Computed values

Task: estimate the HSE12 result for ZnAuCsSe2 (#67) (shear strain of +2.25% between the [001] and [100] directions).
Answer: calculated band gap 3.05 eV

Q: What does HSE06 hybrid DFT give for W2IrNi (Pmm2)?
A: The calculated band gap is 0.00 eV.